the reaction WO2* → WO* + O* on W(110) | harmonic transition-state theory on r2SCAN+rVV10//rev-vdW-DF2 (remark: the same calculation in rev-vdW-DF2 missed its lab check on barriers) | log10 of the forward rate constant in s⁻¹ (200 °C) 4.0 | log10 of the forward rate constant in s⁻¹ (300 °C) 5.5 | log10 of the forward rate constant in s⁻¹ (400 °C) 6.6 | log10 of the backward rate constant in s⁻¹ (300 °C, per site at unit coverages) 6.9 | log10 of the reaction probability per collision from the gas (300 °C) 0.0
a-SiO₂ (4.1 OH/nm²), reaction O-H* + MoOCl4 → O-MoOCl3* + HCl at a full inhibitor layer of ethanol (bound by EtOH + OH* → C2H5O* + H2O; 3.4 per nm²), less one molecule per cell,, lateral cell area: 1.45 nm² | HSE06-D3(BJ)//r2SCAN+rVV10 (remark: not checked against measurements; one patch of a glass that a learned potential made; the separated products may be too high; the slab has a lower form) | reaction energy (from the separated reactants to the separated products) -0.12 eV
C₆H₆-covered Al-terminated Al₃Ti(110), simulation cell of 1.4 nm² in the surface plane | rev-vdW-DF2 (remark: not checked against measurements; the surface itself rearranges; at best metastable in rev-vdW-DF2; a forced packing, past saturation) | mean adsorption energy per adsorbate (negative if bound) (4.3 per nm²) 1.21 eV
clean Ru(0001) surface after uptake of 1.3 O atoms/nm², lateral cell area of 0.76 nm² | r2SCAN+rVV10 | mean Bader charge before the modification (surface Ru bonded to 1 O of the added atoms) -0.06 e | mean Bader charge after the modification (surface Ru bonded to 1 O of the added atoms) 0.23 e | mean length of the intact back bonds to Ru before the modification (surface Ru bonded to 1 O of the added atoms) 2.656 Å | mean length of the intact back bonds to Ru after the modification (surface Ru bonded to 1 O of the added atoms) 2.700 Å
low-density a-InGaZnO₄ model with ρ = 5.24 g·cm⁻³, Ga atom (bonded to 4 O; 3.41 Å from the defect) at an O vacancy holding two H (charge 0; as two H on metals; the missing O was bonded to 2 In and 2 Zn; nearest metals In at 1.9 Å, In at 2.2 Å, Zn at 2.3 Å, Zn at 2.3 Å and Ga at 3.4 Å) | DFT-r2SCAN (remark: not checked against measurements; a learned potential made the glass; with the core hole its sign may differ) | initial-state Ga 1s binding-energy shift (relative to its element's mean in the defect-free film) 0.25 eV | initial-state Ga 1s binding-energy shift (relative to the same atom without the defect) 0.08 eV
Si (Fd3̄m), interstitial Ar atom at an intrinsic stacking fault (ISF) on (111), charge state 0, relative to its most stable bulk site | r2SCAN (VASP) (remark: not checked against measurements) | site energy (1.6 Å from the fault's middle, beside 6 Si) -1.720 eV | site energy (4.3 Å from the fault's middle, beside 4 Si) 0.012 eV | site energy (9.8 Å from the fault's middle, beside 1 Si) 0.231 eV | site energy (11.0 Å from the fault's middle, beside 2 Si) 0.037 eV | site energy (11.4 Å from the fault's middle, beside 4 Si) 0.000 eV
monoclinic HfO2 (P21/c), Sn on Hf's site, net spin 0 μB at charge 0 and 1 μB at charge -1 | DFT-r2SCAN (remark: one charge is never the lowest (negative U); from an extrapolated curve; such values missed their lab check) | relaxation energy (charge -1, from the geometry of charge 0) 0.90 eV | Huang Rhys factor (charge -1, from the geometry of charge 0) 19
Al(N(CH3)2)2 adsorbed on Al/Ni-terminated NiAl(110) | rev-vdW-DF2 | shortest bond from adsorbate Al to surface Ni 2.38 Å | shortest bond from adsorbate Al to surface Al 2.64 Å | shortest bond from adsorbate N to surface Al 2.23 Å | Al-N bond length within the adsorbate 1.90 Å | C-N bond length within the adsorbate 1.47 Å
SiH₄* + F* -> SiH₃* + HF* on Mo (110) | optB88-vdW//rev-vdW-DF2 (remark: not checked against measurements) | reaction energy (each species adsorbed separately) 1.37 eV
Cu(100) bearing 1.0 terrace Br per nm², etch step *Cu + *Br → CuBr(g) (the Cu is an adatom, and takes Br from the terrace), lateral cell area of 1.01 nm² | rev-vdW-DF2//r2SCAN+rVV10 (remark: not checked against measurements) | reaction energy (to the separated products) 2.87 eV | reaction energy (to the adsorbed products, before desorption) 0.12 eV | desorption energy of the gaseous product 2.75 eV
β-Si3N4(0001) with 6.0 OH and 6.0 NH per nm², bis(acetylacetonato)dicarbonylruthenium adsorbed, 1.50 nm² cell | r2SCAN+rVV10 (remark: the slab has a lower form) | shortest distance from the molecule's O to the surface's H 1.76 Å | net Bader charge of the adsorbed molecule 0.03 e
ion-pair production in the gas phase (e + CHF₂CF₂CH₂F → CHF₂CFCH₂F⁺ + F⁻ + e), parent molecule: 1,1,2,2,3-pentafluoropropane | CCSD(T)//ωB97X-D3(BJ) (remark: not checked against measurements) | thermochemical threshold energy at 0 K 10.48 eV
amorphous 1:4:1 indium-gallium-zinc oxide, H atom (of a hydroxyl; nearest O at 0.991 and 1.68 Å; its O has Ga at 1.92 Å (which has 5 O), Ga at 2.04 Å (5 O), In at 2.55 Å (6 O)) at interstitial H (charge -1; as a hydroxyl; nearest metals Ga at 2.4 Å, Ga at 2.5 Å, In at 2.6 Å, Ga at 2.7 Å and In at 2.9 Å) | HSE06 on r2SCAN geometries (remark: such values missed their lab check, which had only other elements; a learned potential made the glass; metals trap two of the electrons, and in HSE06 such forms are almost never as stable as charge +1; includes a lasting rearrangement of the glass) | quadrupole coupling C_Q of ²H 0.208 MHz | field-gradient asymmetry η 0.06
SiN/Rh(211) adsorption system | rev-vdW-DF2 | net Bader charge on the adsorbate 0.14 e | work function change on adsorption (one adsorbate per 1.07 nm²) 0.12 eV | highest harmonic wavenumber of the adsorbate 695 cm-1
aqueous cleavage of the Si-C bond of Si(OH)3-C≡CH (a cluster model of a low-k film, as made or after a plasma) by HF, extra explicit waters: 3, etchant: 1 M, mechanism: associative | PBE0-D3(BJ)/SMD//B3LYP-D4 (remark: this method missed its lab check) | Gibbs energy of the reactant complex relative to the separated reactants (25 °C) 11.8 kJ/mol | Gibbs energy of the first transition state relative to the separated reactants (Si-F forms and 2 H transfers, 25 °C) 55.5 kJ/mol | Gibbs energy of the intermediate relative to the separated reactants (adduct, 25 °C) 33.1 kJ/mol | Gibbs energy of the second transition state relative to the separated reactants (Si-C breaks and 2 H transfers, 25 °C) 82.6 kJ/mol | Gibbs energy of the product complex relative to the separated reactants (25 °C) -61.6 kJ/mol
Sc substituting for Al at the metastable form of the coincidence interface of Al3Sc(111) with N-terminated wurtzite AlN(000-1), interface area per antisite atom 1.16 nm², commensurate at 4:13 surface cells, 13.9° twist, AlN strains 3.2% / 3.2% | DFT-PBEsol (remark: the same calculation in r2SCAN missed its lab check; an idealized interface, with no sites tried inside the AlN; the clean interface may be only metastable; the fracture surfaces are metastable; a lower, rearranged form isn't counted; the conductor would break within itself first) | Rice-Wang change in the work of separation per antisite atom (negative if embrittling) (antisite atom on the Al3Sc fracture surface) 0.29 eV
NbAs (I4₁md), unsupported nanowire of diameter 1.25 nm with its axis along [100], made, 24-atom Nb₁₂As₁₂ repeat unit, axial transport at 300 K | PBEsol + non-self-consistent spin-orbit coupling on rescaled r2SCAN geometries (remark: not checked against measurements; partly reconstructed from the ideal cut; functionals differ widely on its moments; its moments gain little, and may vanish with more k-points) | ballistic conductance (Fermi level shifted by -0.2 eV) 4.37 G₀ | ballistic conductance (Fermi level shifted by -0.1 eV) 2.92 G₀ | ballistic conductance (Fermi level shifted by +0.1 eV) 2.70 G₀ | ballistic conductance (Fermi level shifted by +0.2 eV) 2.66 G₀
CF adsorbed on hydroxylated α-Al2O3(0001), with 15.3 bridging OH per nm², coverage 0.73 per nm², intact | HSE06-D3//r2SCAN+rVV10 (remark: not checked against measurements) | adsorption energy (negative if bound) -1.03 eV
elementary step cyclo[C(CH)CHCHCHCH]* + O* -> cyclo[C(C)CHCHCHCH]* + OH* on the Ir(211) surface | rev-vdW-DF2 (remark: not checked against measurements) | reaction energy (each species adsorbed separately) -0.22 eV
polar orthorhombic (Pca21) ZrO2 with Ta on 6.25% of the cation sites and N on 3.12% of the anion sites, stress-free, one quasi-random Zr30Ta2O62N2 cell | DFT-PBEsol (remark: not checked against measurements) | lattice constant a 5.252 Å | lattice constant b 5.040 Å | lattice constant c 5.067 Å
MgO (Fm3̄m), Mg PKA, primary knock-on atom with 6 bonds to O, given 81 eV of kinetic energy along [-1 -0.15 0.14], 12° from head-on with a bonded neighbor, aimed 0.4 Å wide of the O atom 2.0 Å ahead, one 184-atom simulation at 0 K | HSE06 on r2SCAN geometries (remark: not checked against measurements) | potential energy over the perfect crystal's (at the trajectory's highest frame) 56.82 eV
a-TiO₂ (4.1 OH/nm²), tetrakis(dimethylamido)molybdenum adsorbed, lateral cell area: 1.46 nm² | r2SCAN+rVV10 (remark: an electron probably moves on adsorption; one patch of a glass that a learned potential made) | change in the cell's dipole moment on adsorption (positive if its positive end points outward) 1.30 e Å | zero-point correction to the adsorption energy 0.20 eV | harmonic entropy of adsorption (250 °C, 1 bar) -267 J/(mol K)
Ta–ligand bond scission in Ta(CH₃CH(CH₂)CH₃)Cl₄* giving TaCl₄* + CH₃CH(CH₂)CH₃* over Al-terminated Al₃Ta(110) | harmonic transition-state theory on r2SCAN+rVV10//rev-vdW-DF2 (remark: the same calculation in rev-vdW-DF2 missed its lab check on barriers) | log10 of the forward rate constant in s⁻¹ (200 °C) 5.2 | log10 of the forward rate constant in s⁻¹ (300 °C) 6.5 | log10 of the forward rate constant in s⁻¹ (400 °C) 7.5
c-BP, Crᵢ | DFT-HSE06 (remark: a lower state may be missing; a charge may not be stable; this method missed its lab check) | highest stable charge 2 e
the gas-phase reaction Zr(hmds)(OMe)3 → Zr(OMe)3 + hmds, hmds: bis(trimethylsilyl)amido | r2SCAN-D4//PBE0-D3(BJ) (remark: not checked against measurements) | bond dissociation enthalpy at 298 K 422.0 kJ/mol
wurtzite GaN, Vac_{N}-O_{N}, lowest-energy configuration for each charge state | DFT-HSE06 (remark: the pair may not be bound; its two charges lie on unlike sites or axes; not checked against measurements) | transition level above the valence band top at a hydrostatic volume change of -1.5% (+2/+1) 2.455 eV | transition level above the valence band top at a hydrostatic volume change of +1.5% (+2/+1) 2.506 eV | transition level above the valence band top at -2% biaxial strain in the (001) plane (+2/+1) 2.254 eV | transition level above the valence band top at +2% biaxial strain in the (001) plane (+2/+1) 2.444 eV | transition level above the valence band top at -1% strain under uniaxial stress along [100] in the most favourable orientation (+2/+1) 2.398 eV | transition level above the valence band top at +1% strain under uniaxial stress along [100] in the most favourable orientation (+2/+1) 2.460 eV